{"compound": "Sn4Sr(110) slab", "space_group": "Cmcm, no. 63", "system": "9.1 Å film", "method": "HSE06 hybrid DFT", "density of states within about 0.2 eV of the Fermi energy [states/eV per atom]": 0.431}
{"compound": "Ge2Si9Sn", "space_group": "Cm, no. 8", "system": "neutral Sn self-interstitial, 36-atom cell", "method": "HSE06 hybrid DFT", "calculated energy gap between occupied and unoccupied states [eV]": 0.136}
{"compound": "FeGaHfIr(110) slab", "space_group": "F-43m, no. 216", "system": "6.5 Å film", "method": "DFT (PBEsol)", "density of states within about 0.2 eV of the Fermi energy [states/eV per atom]": 0.934, "spin polarisation of the electronic states near the Fermi level [%]": -47.77, "maximum local spin moment [μB]": 1.983}
{"compound": "CuF5Hg", "space_group": "P-1, no. 2", "system": "neutral vacant F site (next to 2 Cu), 28-atom cell", "method": "mBEEF", "total magnetization of the cell [μB]": 1, "maximum local spin moment [μB]": 1.089}
{"compound": "GdPdTl", "space_group": "P-62m, no. 189", "method": "HSE06 hybrid DFT", "density of states within about 0.2 eV of the Fermi energy [states/eV per atom]": 0.465, "spin polarisation of the electronic states near the Fermi level [%]": -9.60, "maximum local spin moment [μB]": 7.197}
{"compound": "HfI4", "space_group": "P2/c", "system": "Zr substituting for Hf, 8.33% Zr", "method": "HSE06+D3", "cell length a [Å]": 7.405, "lattice constant b [Å]": 8.677, "unit-cell parameter c [Å]": 7.100, "mean distance between the dopant and its 6 nearest neighbours [Å]": 2.870, "relative change in volume per atom [%]": 0.073}
{"compound": "Nb3SeTe5", "space_group": "Cm, no. 8", "method": "vdW-DF3-opt2", "density of states within about 0.4 eV of the Fermi energy [states/eV per atom]": 0.789}
{"compound": "tetragonal AgCl2Cs(100) slab", "system": "12.4 Å film", "method": "HSEsol", "calculated minimum vertical band gap [eV]": 3.973}